First-principles data

α-MoB(001)/tetragonal lead tetrafluoride (001); r2SCAN+rVV10 with HSE06 band edges (remark: this method failed a lab check: a barrier's change between two metals on one substrate); Schottky barrier height for electrons 0.0603 eV; Schottky barrier height for holes 3.70 eV
Fm-3m Ag(110) on P42/mnm GeO2(110), fit 2; r2SCAN+rVV10 with HSE06 band edges (remark: this method failed a lab check: a barrier's change between two metals on one substrate); Schottky barrier height for electrons 0.123 eV; Schottky barrier height for holes 3.63 eV